Simulation summary

formula, system, method, remark, result
conversion of adsorbed CH3C(O)CC(CH3)O and adsorbed oxygen into adsorbed CH3C(O)CC(CH2)O and adsorbed OH on Ir(211), -, harmonic transition-state theory on optB88-vdW//rev-vdW-DF2, the same calculation in rev-vdW-DF2 missed its lab check on barriers, "lg(kf/s⁻¹) at 200 °C, site-normalised, unit coverages -2.6; lg(kf/s⁻¹) at 300 °C, site-normalised, unit coverages 0.0; lg(kf/s⁻¹) at 400 °C, site-normalised, unit coverages 1.8; lg(k_rev/s⁻¹) at 300 °C, site-normalised, unit coverages 2.5"
SiClI2(a) → SiClI(a) + I(a) on the Si-terminated (10-12) face of TaSi2, -, harmonic transition-state theory on rev-vdW-DF2, this method missed its lab check on barriers, lg(k_fwd/s⁻¹) at 200 °C 11.7; lg(k_fwd/s⁻¹) at 300 °C 11.8; lg(k_fwd/s⁻¹) at 400 °C 12.0
SiHF3(ads) → SiF3(ads) + H(ads) on hexagonal MoSi2(10-11) (Si termination), -, harmonic transition-state theory on rev-vdW-DF2, this method missed its lab check on barriers; the saddle is mainly another motion than the bond's breaking, "lg(k_fwd/s⁻¹) at 200 °C 6.9; lg(k_fwd/s⁻¹) at 300 °C 7.7; lg(k_fwd/s⁻¹) at 400 °C 8.2; lg(k_rev/s⁻¹) at 300 °C, site-normalised, unit coverages 2.2; log10 of the probability of reaction per surface impingement from the gas at 300 °C -5.7"
*CH3C(CH2)CHC(CH2)CH2 → *CH3C(CH)CHC(CH2)CH2 + *H over Ru(10-15), -, harmonic transition-state theory on optB88-vdW//rev-vdW-DF2, the same calculation in rev-vdW-DF2 missed its lab check on barriers, "lg(k_fwd/s⁻¹) at 200 °C 6.2; lg(k_fwd/s⁻¹) at 300 °C 7.5; lg(k_fwd/s⁻¹) at 400 °C 8.4; lg(k_rev/s⁻¹) at 300 °C, site-normalised, unit coverages 7.9"
the reaction Al(N(CH3)2)2(Me-amd)* → Al(N(CH3)2)2* + Me-amd* on Al-terminated θ-CuAl2(001), "Me-amd: N,N'-dimethylacetamidinate", harmonic transition-state theory on optB88-vdW//rev-vdW-DF2, the same calculation in rev-vdW-DF2 missed its lab check on barriers, "lg(k_fwd/s⁻¹) at 200 °C 7.2; lg(k_fwd/s⁻¹) at 300 °C 8.6; lg(k_fwd/s⁻¹) at 400 °C 9.6; lg(k_rev/s⁻¹) at 300 °C, site-normalised, unit coverages 4.3; log10 of the probability of reaction per surface impingement from the gas at 300 °C 0.0"
cyclo[CCHCHCHCH]* + O* → cyclo[CCCHCHCH]* + OH* on Rh(211), -, harmonic transition-state theory on optB88-vdW//rev-vdW-DF2, the same calculation in rev-vdW-DF2 missed its lab check on barriers, "lg(kf/s⁻¹) at 200 °C, site-normalised, unit coverages -2.6; lg(kf/s⁻¹) at 300 °C, site-normalised, unit coverages 0.1; lg(kf/s⁻¹) at 400 °C, site-normalised, unit coverages 2.0; lg(k_rev/s⁻¹) at 300 °C, site-normalised, unit coverages 1.2"
conversion of adsorbed CH3CH(CH2)NC(CH3)NCH(CH3)CH3 and adsorbed oxygen into adsorbed CH3CH(CH)NC(CH3)NCH(CH3)CH3 and adsorbed OH on Co(0001), -, harmonic transition-state theory on rev-vdW-DF2, this method missed its lab check on barriers, "lg(kf/s⁻¹) at 200 °C, site-normalised, unit coverages 1.9; lg(kf/s⁻¹) at 300 °C, site-normalised, unit coverages 3.9; lg(kf/s⁻¹) at 400 °C, site-normalised, unit coverages 5.3; lg(k_rev/s⁻¹) at 300 °C, site-normalised, unit coverages 5.2"
"splitting of cyclo[CH2CH2CH2CH2CH2] into cyclo[CH2CH2CH2CH2CH] and atomic hydrogen on silicon-terminated MnP-type RhSi(011) (all species adsorbed, axes b < a < c)", -, harmonic transition-state theory on RPBE//rev-vdW-DF2, "the reactant is unbound in this method, so this means little", lg(k_fwd/s⁻¹) at 200 °C 0.5; lg(k_fwd/s⁻¹) at 300 °C 2.5; lg(k_fwd/s⁻¹) at 400 °C 4.0
elementary step CHNH2* + * → CHNH* + H* on C54-TiSi2(111) with Si termination, -, harmonic transition-state theory on optB88-vdW//rev-vdW-DF2, the same calculation in rev-vdW-DF2 missed its lab check on barriers, "lg(k_fwd/s⁻¹) at 200 °C 3.3; lg(k_fwd/s⁻¹) at 300 °C 5.0; lg(k_fwd/s⁻¹) at 400 °C 6.1; lg(k_rev/s⁻¹) at 300 °C, site-normalised, unit coverages -0.1"
the reaction TaNF3* → TaF3* + N* on N-terminated ε-TaN(10-11), -, harmonic transition-state theory on rev-vdW-DF2, this method missed its lab check on barriers, "lg(k_fwd/s⁻¹) at 200 °C -29.0; lg(k_fwd/s⁻¹) at 300 °C -21.7; lg(k_fwd/s⁻¹) at 400 °C -16.5; lg(k_rev/s⁻¹) at 300 °C, site-normalised, unit coverages -13.8"
conversion of adsorbed Mo(CH3)F4 and adsorbed hydrogen into adsorbed MoF4 and adsorbed CH4 on Mo(110), -, harmonic transition-state theory on RPBE//rev-vdW-DF2, "only an estimate, as no saddle converged", "lg(kf/s⁻¹) at 200 °C, site-normalised, unit coverages -1.0; lg(kf/s⁻¹) at 300 °C, site-normalised, unit coverages 1.6; lg(kf/s⁻¹) at 400 °C, site-normalised, unit coverages 3.4; lg(k_rev/s⁻¹) at 300 °C, site-normalised, unit coverages -4.2"
CH3CH* dissociation into CH3* and CH* on Ni(111), -, harmonic transition-state theory on RPBE//rev-vdW-DF2, -, "lg(k_fwd/s⁻¹) at 200 °C 2.2; lg(k_fwd/s⁻¹) at 300 °C 4.1; lg(k_fwd/s⁻¹) at 400 °C 5.4; lg(k_rev/s⁻¹) at 300 °C, site-normalised, unit coverages 4.9"
reaction Al(CH2CHCH2)(N(CH3)2)* → Al(N(CH3)2)* + CH2CHCH2* on Al/Co-terminated CoAl(110), -, harmonic transition-state theory on r²SCAN+rVV10//rev-vdW-DF2, the same calculation in rev-vdW-DF2 missed its lab check on barriers; the slab's lower magnetic state isn't used, "lg(k_fwd/s⁻¹) at 200 °C 12.6; lg(k_fwd/s⁻¹) at 300 °C 12.9; lg(k_fwd/s⁻¹) at 400 °C 13.1; lg(k_rev/s⁻¹) at 300 °C, site-normalised, unit coverages 8.4"
dissociation of adsorbed CH2N into adsorbed HCN and an adsorbed H atom on Si-terminated PtSi(011) (axes b < a < c), -, harmonic transition-state theory on RPBE//rev-vdW-DF2, -, "lg(k_fwd/s⁻¹) at 200 °C 2.3; lg(k_fwd/s⁻¹) at 300 °C 4.2; lg(k_fwd/s⁻¹) at 400 °C 5.5; lg(k_rev/s⁻¹) at 300 °C, site-normalised, unit coverages 5.5"
elementary step Al(CH3)3Br* → Al(CH3)3* + Br* on the Al-terminated (110) surface of γ-TiAl, -, harmonic transition-state theory on RPBE//rev-vdW-DF2, "only an estimate, as no saddle converged", "lg(k_fwd/s⁻¹) at 200 °C 9.1; lg(k_fwd/s⁻¹) at 300 °C 9.8; lg(k_fwd/s⁻¹) at 400 °C 10.3; lg(k_rev/s⁻¹) at 300 °C, site-normalised, unit coverages 10.1"
AlH(CH3)Br* → Al(CH3)Br* + H* on Al/Sc-terminated Al3Sc(111), -, harmonic transition-state theory on r²SCAN+rVV10//rev-vdW-DF2, the same calculation in rev-vdW-DF2 missed its lab check on barriers, "lg(k_fwd/s⁻¹) at 200 °C 13.0; lg(k_fwd/s⁻¹) at 300 °C 13.1; lg(k_fwd/s⁻¹) at 400 °C 13.1; lg(k_rev/s⁻¹) at 300 °C, site-normalised, unit coverages 9.4; log10 of the probability of reaction per surface impingement from the gas at 300 °C 0.0"